Calculated properties

Crystal; System; Method; Remark; Shortest Zn–O bond [Å]; Zn-O bond length (max) [Å]; Zn–N bond length to the adsorbate [Å]
clean wurtzite ZnO(10-10); "surface Zn atom (bonded to 3 O, and to N of the adsorbate; 0.1 Å above the adsorbate-free surface's top heavy atom; one of 2 alike) beside the adsorbed product of the step Sn(NMe2)4 → Sn(NMe2)3* + NMe2*, areal coverage of 0.75 per square nanometer"; r²SCAN+rVV10; the product may have lower forms; 1.94; 2.02; 2.06